DFT results

## Mg2Sn2Se3Te in Cm, monoclinic
r²SCAN results
calculated smallest direct gap: 0.965 eV

## BaCaTe2 in R3m, rhombohedral, on the lattice of BaSrTe2
DD-RSH-CAM results
calculated smallest direct gap: 3.193 eV

## Ra2ZrSnO6 in Fm-3m, cubic, +2% biaxial strain in the (001) plane, other dimensions held
HSE06 results
calculated smallest direct gap: 5.032 eV

## Rb2AuI in R3m, rhombohedral
r2SCAN+D3(BJ) results
calculated smallest direct gap: 3.294 eV

## ScGaCO in R-3m, rhombohedral, on the lattice of ScAlCO
r²SCAN results
calculated smallest direct gap: 1.705 eV

## MgZn6O7 in R3m
HSE06 results
calculated smallest direct gap: 2.596 eV

## B2NP in Pmn21, orthorhombic, at 6 GPa
PBE0 results
calculated smallest direct gap: 2.358 eV

## Ga2AlP2As in Imm2, orthorhombic
mBEEF results
calculated smallest direct gap: 2.277 eV

## ScSnTe3 in P-31m
SCAN+rVV10 results
calculated smallest direct gap: 0.727 eV

## CuInSiSe4 in I-4, tetragonal
PBEsol results
calculated smallest direct gap: 1.018 eV

## MgCd4Te5 in R3m, +2.25% uniaxial strain along [1-100], other dimensions held
HSEsol+SOC results
calculated smallest direct gap: 1.212 eV

## GaAlN2 in R3m
DD-r2SCANH results
calculated smallest direct gap: 4.623 eV